Computed values

PET-OMat-S (machine-learned potential) predicts that Hf5RhRu4 (P4/mmm) (under biaxial strain of +2% in the (001) plane) has a cell volume per atom of 17.6 Å³/atom.